| formula | space group | case | functional | mean lattice parameter ⟨a⟩ (host-cell basis) [Å] |
|---|---|---|---|---|
| Ge | Fd-3m | ordered alloy with S substituting for 1 of 16 Ge atoms, F-43m Ge15S simulation cell, zero net charge | RPBE | 5.853 |